With rev-vdW-DF2, we obtain for monoclinic ordered Sn0.125Ge0.875Se [Cm] (-1% [100] uniaxial strain) a longest distance from Sn to its first shell of neighbours of 2.816 Å and a mean transverse strain of 0.303 %.
Calculations on orthorhombic Sn2CuAg5 [Pmm2] (-1% [010] uniaxial strain) with r2SCAN yield a longest distance from Sn to its first shell of neighbours of 3.053 Å and a mean transverse strain of 0.365 %.
Calculations on Si5Ge2Sn3 [Cm] (+3% biaxial strain in the (001) plane) with PBEsol yield a longest distance from Sn to its first shell of neighbours of 2.837 Å and a strain normal to the (001) plane of -2.369 %.
Calculations on monoclinic ordered Sn0.25Ge0.75Se [Pm] ((001)-plane biaxial strain: +3%) with rev-vdW-DF2 yield a longest distance from Sn to its first shell of neighbours of 2.807 Å and a strain normal to the (001) plane of -1.420 %.
With PBEsol, we obtain for SnSiS2Se2 [C2] (+4.5% biaxial strain in the (001) plane) a longest distance from Sn to its first shell of neighbours of 2.557 Å and a strain normal to the (001) plane of -3.414 %.
Calculations on monoclinic ordered Sn0.5Ge0.5F4 [C2/m] (+2% [010] uniaxial strain) with PBE+D3(BJ) yield a longest distance from Sn to its first shell of neighbours of 2.084 Å and a mean transverse strain of -0.116 %.
With PBE, we obtain for eta-AuSn4 [Ccce] a longest distance from Sn to its first shell of neighbours of 3.103 Å.
With PBE, we obtain for SnMoO4 [Cmmm] (+1% biaxial strain in the (001) plane) a longest distance from Sn to its first shell of neighbours of 2.133 Å and a strain normal to the (001) plane of -0.671 %.